* Hg₂AsBr (P3m1, No. 156): PET-OMat-S (machine-learned potential) (remark: without LO-TO splitting) highest zone-center phonon frequency 185 cm-1